DFT results

compound & system & theory & remark & core-level Co 2p3/2 binding-energy shift (relative to the substrate's own line) [eV] \\
\hline
clean Si-Co-Si trilayer-terminated CoSi₂(111) & surface Co atom (bonded to 7 Si, and to Ga of the adsorbate; 0.6 Å below the adsorbate-free surface's top heavy atom) beside reacted GaCl3 (split into Cl2Ga (on Co and Si) and Cl (on Co and Si)), surface coverage 0.91 nm⁻² & PBEsol ΔSCF on r²SCAN+rVV10 geometries & its lab check passed, but had no case like this; other products may be lower & -0.05 \\